(11-20) face of 4H-SiC, initially bare, after uptake of 29.8 F per square nanometre, surface area of 1.07 nm² per cell by rev-vdW-DF2//r2SCAN+rVV10 (remark: a rebuilt layer, which a real surface needn't reach; r2SCAN+rVV10 missed its lab check on level shifts) -> surface-modification-induced change in vacuum level relative to the electrostatic potential at the slab center 0.95 eV